First-principles data

We ran r²SCAN on Y<sub>6</sub>In<sub>3</sub>O<sub>2</sub> [I4/mmm, tetragonal] (ε<sub>biax</sub> = +1.6% in the (001) plane) and found that its N(E) within ~0.4 eV of E<sub>F</sub> is 0.458 states/eV per atom, its E<sub>strained</sub> − E<sub>unstrained</sub> is 4.459 meV atom⁻¹ and its mean in-plane normal stress in the tension-positive convention is 1.886 GPa.
When Zr<sub>7</sub>Cr<sub>6</sub> [R-3m, rhombohedral] (at the lattice parameters of Ta<sub>7</sub>Cr<sub>6</sub>) is calculated with PBEsol, the N(E) within ~0.4 eV of E<sub>F</sub> is 1.040 states/eV per atom.